* Zr2TaS5Te in #8, biaxial ε_∥ = -1%, (001) plane: r²SCAN+D3(BJ) computed energy band gap 0.00 eV
* Ba2TaO4 in #139, -0.8% [001] uniaxial strain: HSE computed energy band gap 0.00 eV
* Zr3O in R-3c, +2.25% uniaxial strain along [11-20]: r²SCAN+SOC electronic DOS in a window of about ±0.2 eV centered on the Fermi energy 0.401 states/eV per atom, strain energy E_s 4.087 meV/atom, uniaxial stress (tension positive) 3.284 GPa
* GeF4 in C2/c: HSE06+D3 (remark: doubtful: two programs disagree under rev-vdW-DF2) unit-cell edge length a 9.197 Å, length of lattice vector b 4.476 Å, c lattice constant 8.549 Å
* Au3Cd in #139, +2% [110] uniaxial strain: LDA electronic DOS in a window of about ±0.2 eV centered on the Fermi energy 0.297 states/eV per atom, average electron speed at the Fermi level 12.86 10⁵ m/s, strain energy E_s 1.655 meV/atom, uniaxial stress (tension positive) 1.365 GPa
* Pt5NiZn4 in #123: AM05 magnetic moment 0.08 μB/atom
* Ag8In3Sn in #160, [0001] axis strained by +3%, remaining dimensions unchanged: r²SCAN nearest-neighbor distance averaged over all atoms 2.936 Å, minimum distance from In to its nearest neighbors 3.227 Å, distance from In to its farthest first-shell neighbor 3.490 Å
* WNb2S6 in #187: rev-vdW-DF2 formation energy from the elements -1.11 eV/atom